Calculated properties

r²SCAN+rVV10 predicts that the etch step (*O)SiCl3 + HCl(g) + H2O(g) → *OH + H2O(g) + SiCl4(g) (HCl breaking the last Si-O back bond, with H2O as the proton's relay; once the site has reacted with 1 HCl) on SiO2(0001) (α-quartz, 9.7 geminal SiOH/nm²) (supercell cross-section 1.44 nm²) (remark: not checked against measurements; a lower adsorbed state, with the proton already passed, may exist) has a co-adsorption energy of the two reactant molecules (negative if bound) of -1.02 eV. HSE06-D3(BJ)//r²SCAN+rVV10 with a ωB97M-V cluster correction predicts that the etch step (*Si)Si(OH)3 + H2O(g) + H2O(g) → *SiH + H2O(g) + Si(OH)4(g) (H2O breaking the last Si-Si back bond, with a second H2O as the proton's relay; once the site has reacted with 2 H2O) on dimerized Si0.5Ge0.5(100)-(2×1) with all dimer atoms singly capped by hydrogen (at the Si initially coordinated to three O (1.63, 1.64, 1.65 Å) and one Si (2.36 Å), cleavage of its 2.36 Å bond, 1.22 nm² surface cell) (remark: not checked against measurements; one random arrangement of the alloy) has a co-adsorption energy of the two reactant molecules (negative if bound) of -0.91 eV. rev-vdW-DF2//r²SCAN+rVV10 predicts that the etch step (*Si)3SiH + H2O(g) + H2O(g) → (*Si)3Si(OH) + H2(g) + H2O(g) (H2O replacing H, with a second H2O as the proton's relay) on Si(111), with one H on each top Si atom (1.15 nm² cell) (remark: not checked against measurements) has a co-adsorption energy of both molecules before reaction (negative if bound) of -0.44 eV, an energy of reaction between the separated reactants and the separated products of -0.59 eV, an energy of the adsorbed products relative to the separated reactants, before desorption of -0.90 eV and a co-desorption energy of the two gaseous products of 0.31 eV. HSE06-D3(BJ)//r²SCAN+rVV10 with a ωB97M-V cluster correction predicts that the etch step (*N)2(*NH)SiCl + HF(g) + NH3(g) → (*N)2(*NH)SiF + HCl(g) + NH3(g) (HF replacing Cl, with NH3 as the proton's relay) on β-Si3N4(0001) with 6.0 Cl and 6.0 NH per nm² (1.50 nm² cell) (remark: not checked against measurements) has a co-adsorption energy of the two reactant molecules (negative if bound) of -0.79 eV and a net energy change from isolated reactants to isolated products of -0.53 eV.